[HSE06] Ga4SnSb2Te (I-42m): calculated band gap = 0.66 eV
[r2SCAN] CaTa3NbO11 (P6_322): modulus of rigidity (G) = 56 GPa, E = 154 GPa
[r2SCAN] ScMoO4 (P2/c): weighted surface energy γ̄ (Wulff shape) = 0.96 J/m^2, area fraction of the dominant facet family in the Wulff shape = 32 %, equilibrium crystal shape (ECS) elongation = 1.186, formation energy of a 5 nm nanoparticle = -2.714 eV atom⁻¹
[rev-vdW-DF2] tetradymite-type Sb2Te2Se: ΔHf = -0.18 eV atom⁻¹
[r²SCAN+rVV10] Er2SnI2 (R-3m): V/N = 34.1 Å3/atom
[HSE06] Tl2SnSe4 (Ama2): calculated lowest direct bandgap = 1.85 eV, calculated Eg^SOC = 1.65 eV
[HSE06] Bi2NiO6 (P4_2/mnm): maximum local moment m_max = 1.72 Bohr magnetons, μ0M = 0.00 T, energy of the lowest non-ferromagnetic order relative to the ferromagnetic state = -8 meV per magnetic atom
[r²SCAN+rVV10] ZnIn2SiAs4 (I-42m): ΔHf = -0.29 eV atom⁻¹